monolayer MoSe2 capped with two WSe2 layers in an overall AbA BaB AcA registry (lowest layer first), sites lettered from the bottom, anions in capitals, strained to a common lattice / rev-vdW-DF2 (remark: not checked against measurements) / in-plane lattice constant 3.297 angstrom / Eb per interface 22.67 meV Å⁻² / electrostatic potential offset between vacuum plateaus (top minus bottom) -13.0 mV / 2D sheet polarization normal to the plane (positive toward the top) -0.115 pC/m
5L-MoS2 in the AbA/CaC/AcA/CbC/BcB stacking configuration, sites lettered from the bottom, anions in capitals / optB86b-vdW (remark: not checked against measurements) / fixed lattice constant (a = a_monolayer) 3.161 angstrom / Eb per interface 25.28 meV Å⁻² / electrostatic potential offset between vacuum plateaus (top minus bottom) -0.1 mV / 2D sheet polarization normal to the plane (positive toward the top) -0.001 pC/m
a 5-layer stack of WSe2 in AbA CaC BcB AbA BaB stacking, sites lettered from the bottom, anions in capitals / optB86b-vdW (remark: not checked against measurements) / fixed lattice constant (a = a_monolayer) 3.297 angstrom / Eb per interface 24.98 meV Å⁻² / electrostatic potential offset between vacuum plateaus (top minus bottom) 152.5 mV / 2D sheet polarization normal to the plane (positive toward the top) 1.350 pC/m
stack of α-In2Se3 (fourfold side down), α-In2Se3 (fourfold side down) and α-In2Se3 (fourfold side up) (bottom to top) in AbBcA CaAbC BaCcB stacking, sites lettered from the bottom, anions in capitals / rev-vdW-DF2 (remark: not checked against measurements) / fixed lattice constant (a = a_monolayer) 4.057 angstrom
0°-aligned WS2 bilayer undergoing interlayer slip from AbA-BcB to AbA-CaC stacking, at -4% biaxial strain, sites lettered from the bottom, anions in capitals / optB86b-vdW (remark: not checked against measurements) / lattice constant set equal to that of the correspondingly strained monolayer 3.042 angstrom / change in electrostatic potential difference across the slab (vacuum above minus vacuum below) 85.7 mV / switchable 2D polarization (half the absolute change in out-of-plane dipole moment per unit area) 0.379 pC/m / monolayer 2D elastic constant C11 204.3 N/m / monolayer 2D elastic constant C12 40.7 N/m
MoS2(bottom)/WS2(middle)/MoS2(top) trilayer in AbA CaC AcA registry, sites lettered from the bottom, anions in capitals, strained to a common lattice / r2SCAN+rVV10 (remark: not checked against measurements) / in-plane lattice constant 3.172 angstrom / in-plane biaxial strain of the MoS2 layer 0.02 % / in-plane biaxial strain of the WS2 layer -0.04 % / Eb per interface 22.08 meV Å⁻² / electrostatic potential offset between vacuum plateaus (top minus bottom) 55.6 mV / 2D sheet polarization normal to the plane (positive toward the top) 0.492 pC/m
a 5-layer stack of InSe in AbbA BccB CaaC AbbA BccB stacking, sites lettered from the bottom, anions in capitals / DFT (LDA) (remark: not checked against measurements) / fixed lattice constant (a = a_monolayer) 3.951 angstrom / electrostatic potential offset between vacuum plateaus (top minus bottom) -41.3 mV / 2D sheet polarization normal to the plane (positive toward the top) -0.366 pC/m
bilayer SnSe2 in antiparallel alignment as it slides from the AbC AcB to the AbC BaC configuration, under a vertical pressure of 1 GPa, sites lettered from the bottom, anions in capitals / DFT (LDA) (remark: not checked against measurements) / fixed lattice constant (a = a_monolayer) 3.771 angstrom / change in electrostatic potential difference across the slab (vacuum above minus vacuum below) -93.1 mV / switchable 2D polarization (half the absolute change in out-of-plane dipole moment per unit area) 0.412 pC/m / sliding activation barrier Ea 44.64 meV per unit cell / sliding barrier per area ΔE/A 3.624 meV Å⁻² / maximum interlayer shear stress 835 MPa
4-layer stack of BN in Ab Bc Ab Ba stacking, sites lettered from the bottom, anions in capitals / optB86b-vdW (remark: not checked against measurements) / fixed lattice constant (a = a_monolayer) 2.510 angstrom / Eb per interface 25.29 meV Å⁻² / electrostatic potential offset between vacuum plateaus (top minus bottom) -3.8 mV / 2D sheet polarization normal to the plane (positive toward the top) -0.034 pC/m
parallel-stacked bilayer H-MoTe2 sliding from AbA BcB to AbA CaC, at -4% biaxial strain, sites lettered from the bottom, anions in capitals / DFT (LDA) (remark: not checked against measurements) / lattice constant set equal to that of the correspondingly strained monolayer 3.326 angstrom / change in electrostatic potential difference across the slab (vacuum above minus vacuum below) 80.3 mV / switchable 2D polarization (half the absolute change in out-of-plane dipole moment per unit area) 0.356 pC/m / sliding activation barrier Ea 20.03 meV per unit cell / sliding barrier per area ΔE/A 2.091 meV Å⁻² / maximum interlayer shear stress 556 MPa
an α-In2Se3-type monolayer of In2S3, at -1% biaxial strain, relaxed from a polar start, fourfold metal below and sixfold above / r2SCAN+rVV10 (remark: not checked against measurements; another form is lower than the polar one) / in-plane lattice constant 3.831 angstrom / thickness between the outermost atomic planes 6.41 angstrom / height of the middle anion above the metals' mean 0.371 Å / 2D sheet polarization normal to the plane (positive toward the top) -14.67 pC/m / vacuum-to-vacuum electrostatic potential step (top minus bottom) -1.657 V / mean in-plane 2D stress (positive if tensile) -1.25 N/m